rev-vdW-DF2//r²SCAN+rVV10 predicts that an inhibitor layer of trimethoxy(propyl)silane (bound by Si(nPr)(OMe)3 + H* → SiC5H13O2* + CH4O) on amorphous HfO₂ with 6.7 OH/nm² (1.19 nm² cell) (remark: r2SCAN+rVV10 missed its lab check on layers' densities and losses; one patch of a glass that a learned potential made) has a saturation coverage (until sites run out or further molecules gain over 0.6 eV less than the first) of 2.5 molecules per nm².